| formula | space group | case | lab value | method | result |
|---|---|---|---|---|---|
| SrTe3 | P-42_1m | - | - | r2SCAN+rVV10 | crystallographic density Dx 5.92 g/cm3; E_compound − E_competing phases 74 meV/atom; cohesion energy 3.29 eV per atom |
| Ta4CN | P-3m1 | - | - | r2SCAN meta-GGA | calculated bandgap energy 0.00 eV |
| FeAlN2 | P-4m2 | - | - | r2SCAN meta-GGA | mean free path above which phonons carry half of the heat at 300 K (Boltzmann transport, r²SCAN) 195.4 nm; four-phonon (4ph) share of scattering among the phonons responsible for heat transport at 300 K from the Peierls–Boltzmann equation in r2SCAN 7.8 % |
| K2NaSbSeS3 | P2_1 | - | - | DD-r2SCANH with spin-orbit coupling | calculated bandgap energy 3.67 eV |
| B1 aluminum nitride | - | - | AlN (P63mc): formation enthalpy = -76.1 kcal/mol, or -1.65 eV/atom (298 K, dissociation pressure) | r2SCAN meta-GGA | E_form -1.46 eV per atom |
| WRe2C2 | P6_3/mmc | - | - | DFT-LDA | TDDFT reflectance at 58.4 nm 41.4 %; TDDFT reflectance at 30.4 nm 0.55 %; TDDFT absorption depth at 58.4 nm 4.5 nm; TDDFT absorption depth at 30.4 nm 24.3 nm |
| In2GeTe | I-42d | - | - | r2SCAN meta-GGA | net magnetization 0.00 μB/atom |
| TlBiS4 | Pcca | temperature: 900, bands: hse06, doping: 19 | - | Boltzmann transport at a constant relaxation time (r2SCAN's bands fitted to HSE06's, with spin-orbit coupling) | S (ne = 10¹⁹ cm⁻³, T = 900 K, constant τ) -376 μV/K; conductivity mass of electrons (n = 10¹⁹ cm⁻³, T = 900 K) 0.48 mₑ; Fermi surface complexity factor at an electron concentration of 10¹⁹ cm⁻³ and 900 K 2.3; n-type PF_max (900 K, τ = 10 fs) 29.6 μW/(cm K²); maximum n-type power factor along the best axis at 900 K (τ = 10 fs) 35.2 μW/(cm K²); ratio of the maximum n-type power factor along the best axis to the worst-axis power factor at the same carrier concentration and 900 K 1.5 |